First-principles data

YBiO4 (space group P21/c, no. 14) was studied in r²SCAN shifted to the HSE06 gap, where its calculated onset–gap separation (E_onset − E_gap) equals 0.20 eV, its photon energy at which the direct absorption coefficient reaches 10 μm⁻¹ equals 2.96 eV, its α at 589 nm (direct transitions only) equals 0.00 per μm and its photovoltaic efficiency limit of a 0.5 μm film from direct optical transitions equals 12.5 %.
Within r²SCAN shifted to the HSE06 gap, SrS2 (space group I4/mcm, no. 140) is found to have a calculated onset–gap separation (E_onset − E_gap) of 0.79 eV, a photon energy at which the direct absorption coefficient reaches 10 μm⁻¹ of 3.76 eV, an α at 589 nm (direct transitions only) of 0.00 per μm and a photovoltaic efficiency limit of a 0.5 μm film from direct optical transitions of 2.3 %.
CsRb5ZnFeO5 (space group Cm, no. 8) was studied in r²SCAN+U shifted to the HSE06 gap, where its calculated onset–gap separation (E_onset − E_gap) equals 0.21 eV, its photon energy at which the direct absorption coefficient reaches 10 μm⁻¹ equals 3.75 eV, its α at 589 nm (direct transitions only) equals 0.00 per μm and its photovoltaic efficiency limit of a 0.5 μm film from direct optical transitions equals 9.0 %.
Within r²SCAN+rVV10 shifted to the HSE06 gap, ErAcPdSe3 (space group P21/m, no. 11) (remark: 4f levels left out) is found to have a calculated onset–gap separation (E_onset − E_gap) of 0.68 eV, a photon energy at which the direct absorption coefficient reaches 10 μm⁻¹ of 2.52 eV, an α at 589 nm (direct transitions only) of 6.7 per μm and a photovoltaic efficiency limit of a 0.5 μm film from direct optical transitions of 15.4 %.
Within r²SCAN shifted to the HSE06 gap, Ba3ZnRu2O9 (space group P-3m1, no. 164) is found to have a calculated onset–gap separation (E_onset − E_gap) of 0.25 eV, a photon energy at which the direct absorption coefficient reaches 10 μm⁻¹ of 2.91 eV, an α at 589 nm (direct transitions only) of 0.00 per μm and a photovoltaic efficiency limit of a 0.5 μm film from direct optical transitions of 7.3 %.
KNbS6 (space group Cc, no. 9) was studied in r²SCAN shifted to the HSE06 gap, where its calculated onset–gap separation (E_onset − E_gap) equals 0.07 eV, its photon energy at which the direct absorption coefficient reaches 10 μm⁻¹ equals 2.88 eV, its α at 589 nm (direct transitions only) equals 0.00 per μm and its photovoltaic efficiency limit of a 0.5 μm film from direct optical transitions equals 8.8 %.
Within r²SCAN shifted to the HSE06 gap + spin-orbit coupling, CsRhTe2 (space group R-3m, no. 166) is found to have a calculated onset–gap separation (E_onset − E_gap) of 0.20 eV, a photon energy at which the direct absorption coefficient reaches 10 μm⁻¹ of 1.52 eV, an α at 589 nm (direct transitions only) of 46 per μm and a photovoltaic efficiency limit of a 0.5 μm film from direct optical transitions of 25.4 %.
Cs3KAu2O (space group Immm, no. 71) was studied in r²SCAN shifted to the HSE06 gap, where its calculated onset–gap separation (E_onset − E_gap) equals 0.68 eV, its photon energy at which the direct absorption coefficient reaches 10 μm⁻¹ equals 3.30 eV, its α at 589 nm (direct transitions only) equals 2.1 per μm and its photovoltaic efficiency limit of a 0.5 μm film from direct optical transitions equals 15.2 %.
Sr3MgGe2 (space group Ibam, no. 72) was studied in r²SCAN shifted to the HSE06 gap, where its calculated onset–gap separation (E_onset − E_gap) equals 0.24 eV, its photon energy at which the direct absorption coefficient reaches 10 μm⁻¹ equals 1.35 eV, its α at 589 nm (direct transitions only) equals 56 per μm and its photovoltaic efficiency limit of a 0.5 μm film from direct optical transitions equals 23.5 %.
Cs2GeI4 (space group I4/mmm, no. 139) was studied in r²SCAN+rVV10 shifted to the HSE06 gap, where its calculated onset–gap separation (E_onset − E_gap) equals 0.00 eV, its photon energy at which the direct absorption coefficient reaches 10 μm⁻¹ equals 1.79 eV, its α at 589 nm (direct transitions only) equals 14 per μm and its photovoltaic efficiency limit of a 0.5 μm film from direct optical transitions equals 33.5 %.
Rb3Np3ZrSe8 (space group R-3m, no. 166) was studied in r²SCAN+rVV10 shifted to the HSE06 gap, where its calculated onset–gap separation (E_onset − E_gap) equals 0.21 eV, its photon energy at which the direct absorption coefficient reaches 10 μm⁻¹ equals 1.77 eV, its α at 589 nm (direct transitions only) equals 12 per μm and its photovoltaic efficiency limit of a 0.5 μm film from direct optical transitions equals 26.2 %.
Within r²SCAN+U shifted to the HSE06 gap, Ca2Co3O8 (space group P63mc, no. 186) is found to have a calculated onset–gap separation (E_onset − E_gap) of 0.01 eV, a photon energy at which the direct absorption coefficient reaches 10 μm⁻¹ of 2.43 eV, an α at 589 nm (direct transitions only) of 0.00 per μm and a photovoltaic efficiency limit of a 0.5 μm film from direct optical transitions of 18.6 %.
Within r²SCAN+rVV10 shifted to the HSE06 gap, RbTl3In2Br6 (space group C2/m, no. 12) is found to have a calculated onset–gap separation (E_onset − E_gap) of 0.06 eV, a photon energy at which the direct absorption coefficient reaches 10 μm⁻¹ of 3.33 eV, an α at 589 nm (direct transitions only) of 0.00 per μm and a photovoltaic efficiency limit of a 0.5 μm film from direct optical transitions of 8.7 %.
Within r²SCAN+rVV10 shifted to the HSE06 gap, BaCdOTe (space group P63mc, no. 186) is found to have a calculated onset–gap separation (E_onset − E_gap) of 0.03 eV, a photon energy at which the direct absorption coefficient reaches 10 μm⁻¹ of 3.30 eV, an α at 589 nm (direct transitions only) of 0.00 per μm and a photovoltaic efficiency limit of a 0.5 μm film from direct optical transitions of 10.0 %.
CoAsS (space group Pmn21, no. 31) was studied in r²SCAN shifted to the HSE06 gap, where its calculated onset–gap separation (E_onset − E_gap) equals 0.99 eV, its photon energy at which the direct absorption coefficient reaches 10 μm⁻¹ equals 2.12 eV, its α at 589 nm (direct transitions only) equals 9.1 per μm and its photovoltaic efficiency limit of a 0.5 μm film from direct optical transitions equals 9.2 %.
Ba4PoSe3 (space group Pmmm, no. 47) was studied in r²SCAN+rVV10 shifted to the HSE06 gap, where its calculated onset–gap separation (E_onset − E_gap) equals 0.22 eV, its photon energy at which the direct absorption coefficient reaches 10 μm⁻¹ equals 3.00 eV, its α at 589 nm (direct transitions only) equals 0.00 per μm and its photovoltaic efficiency limit of a 0.5 μm film from direct optical transitions equals 11.4 %.
Within r²SCAN+rVV10 shifted to the HSE06 gap, RbLiUTe3 (space group Cmcm, no. 63) is found to have a calculated onset–gap separation (E_onset − E_gap) of 0.21 eV, a photon energy at which the direct absorption coefficient reaches 10 μm⁻¹ of 2.12 eV, an α at 589 nm (direct transitions only) of 7.3 per μm and a photovoltaic efficiency limit of a 0.5 μm film from direct optical transitions of 20.0 %.
Within r²SCAN+U shifted to the HSE06 gap, Mo4O4(PO4)5 (space group Cc) is found to have a calculated onset–gap separation (E_onset − E_gap) of 0.01 eV, a photon energy at which the direct absorption coefficient reaches 10 μm⁻¹ of 3.26 eV, an α at 589 nm (direct transitions only) of 0.00 per μm and a photovoltaic efficiency limit of a 0.5 μm film from direct optical transitions of 16.0 %.
K2UPu2S6 (space group C2/m, no. 12) was studied in r²SCAN+rVV10 shifted to the HSE06 gap, where its calculated onset–gap separation (E_onset − E_gap) equals 0.30 eV, its photon energy at which the direct absorption coefficient reaches 10 μm⁻¹ equals 2.79 eV, its α at 589 nm (direct transitions only) equals 0.00 per μm and its photovoltaic efficiency limit of a 0.5 μm film from direct optical transitions equals 10.2 %.
Within r²SCAN shifted to the HSE06 gap, Ca3PtP2 (space group Pnma, no. 62) is found to have a calculated onset–gap separation (E_onset − E_gap) of 0.17 eV, a photon energy at which the direct absorption coefficient reaches 10 μm⁻¹ of 1.52 eV, an α at 589 nm (direct transitions only) of 24 per μm and a photovoltaic efficiency limit of a 0.5 μm film from direct optical transitions of 10.7 %.
CsNa2HgF6 (space group C2/m, no. 12) was studied in r²SCAN shifted to the HSE06 gap, where its calculated onset–gap separation (E_onset − E_gap) equals 0.01 eV, its photon energy at which the direct absorption coefficient reaches 10 μm⁻¹ equals 2.70 eV, its α at 589 nm (direct transitions only) equals 0.024 per μm and its photovoltaic efficiency limit of a 0.5 μm film from direct optical transitions equals 16.3 %.
K2CaZnAs2 (space group Ibam, no. 72) was studied in r²SCAN+rVV10 shifted to the HSE06 gap, where its calculated onset–gap separation (E_onset − E_gap) equals 0.34 eV, its photon energy at which the direct absorption coefficient reaches 10 μm⁻¹ equals 2.49 eV, its α at 589 nm (direct transitions only) equals 3.4 per μm and its photovoltaic efficiency limit of a 0.5 μm film from direct optical transitions equals 19.0 %.
Within r²SCAN shifted to the HSE06 gap, stannite Cu2CdGeSe4 (space group I-42m, no. 121) is found to have a calculated onset–gap separation (E_onset − E_gap) of 0.01 eV, a photon energy at which the direct absorption coefficient reaches 10 μm⁻¹ of 1.81 eV, an α at 589 nm (direct transitions only) of 19 per μm and a photovoltaic efficiency limit of a 0.5 μm film from direct optical transitions of 27.0 %.
Ag2Ga2SeS3 (space group C2, no. 5) was studied in r²SCAN shifted to the HSE06 gap, where its calculated onset–gap separation (E_onset − E_gap) equals 0.15 eV, its photon energy at which the direct absorption coefficient reaches 10 μm⁻¹ equals 3.32 eV, its α at 589 nm (direct transitions only) equals 0.72 per μm and its photovoltaic efficiency limit of a 0.5 μm film from direct optical transitions equals 18.3 %.
Ba2FeS3 (space group Pnma, no. 62) was studied in r²SCAN+rVV10 shifted to the HSE06 gap, where its calculated onset–gap separation (E_onset − E_gap) equals 0.02 eV, its photon energy at which the direct absorption coefficient reaches 10 μm⁻¹ equals 2.64 eV, its α at 589 nm (direct transitions only) equals 0.00 per μm and its photovoltaic efficiency limit of a 0.5 μm film from direct optical transitions equals 12.0 %.
CaRh2P2 (space group P3221, no. 154) was studied in r²SCAN shifted to the HSE06 gap, where its calculated onset–gap separation (E_onset − E_gap) equals 0.28 eV, its photon energy at which the direct absorption coefficient reaches 10 μm⁻¹ equals 0.86 eV, its α at 589 nm (direct transitions only) equals 60 per μm and its photovoltaic efficiency limit of a 0.5 μm film from direct optical transitions equals 9.7 %.
GeV2O6 (space group P-1) was studied in r²SCAN+U shifted to the HSE06 gap, where its calculated onset–gap separation (E_onset − E_gap) equals 0.67 eV, its photon energy at which the direct absorption coefficient reaches 10 μm⁻¹ equals 2.80 eV, its α at 589 nm (direct transitions only) equals 0.00 per μm and its photovoltaic efficiency limit of a 0.5 μm film from direct optical transitions equals 8.5 %.
ZnCl6 (space group P-1, no. 2) was studied in r²SCAN+rVV10 shifted to the HSE06 gap, where its calculated onset–gap separation (E_onset − E_gap) equals 0.34 eV, its photon energy at which the direct absorption coefficient reaches 10 μm⁻¹ equals 3.95 eV, its α at 589 nm (direct transitions only) equals 0.00 per μm and its photovoltaic efficiency limit of a 0.5 μm film from direct optical transitions equals 0.3 %.
Within r²SCAN shifted to the HSE06 gap, LiAcTh2N4 (space group Cmcm, no. 63) is found to have a calculated onset–gap separation (E_onset − E_gap) of 0.65 eV, a photon energy at which the direct absorption coefficient reaches 10 μm⁻¹ of 3.38 eV, an α at 589 nm (direct transitions only) of 0.78 per μm and a photovoltaic efficiency limit of a 0.5 μm film from direct optical transitions of 12.8 %.
Within r²SCAN+rVV10 shifted to the HSE06 gap, NpBr4Cl2 (space group P-1) is found to have a calculated onset–gap separation (E_onset − E_gap) of 0.04 eV, a photon energy at which the direct absorption coefficient reaches 10 μm⁻¹ of 1.98 eV, an α at 589 nm (direct transitions only) of 27 per μm and a photovoltaic efficiency limit of a 0.5 μm film from direct optical transitions of 26.5 %.
KGe3AsP2 (space group Pmc21) was studied in r²SCAN+rVV10 shifted to the HSE06 gap, where its calculated onset–gap separation (E_onset − E_gap) equals 0.42 eV, its photon energy at which the direct absorption coefficient reaches 10 μm⁻¹ equals 2.68 eV, its α at 589 nm (direct transitions only) equals 1.6 per μm and its photovoltaic efficiency limit of a 0.5 μm film from direct optical transitions equals 16.6 %.
Within r²SCAN+rVV10 shifted to the HSE06 gap, KBiCuBr6 (space group C2) is found to have a calculated onset–gap separation (E_onset − E_gap) of 0.12 eV, a photon energy at which the direct absorption coefficient reaches 10 μm⁻¹ of 3.91 eV, an α at 589 nm (direct transitions only) of 3.5 per μm and a photovoltaic efficiency limit of a 0.5 μm film from direct optical transitions of 19.2 %.